First-principles data

silver gold cadmium oxide Ag3AuCd2O8 in P-1, No. 2, (010)-plane biaxial strain: -3.6%, cell clamped out of plane
functional: DFT-PBEsol
remark: doubtful
hole effective mass (harmonic mean over directions): 3.666 m₀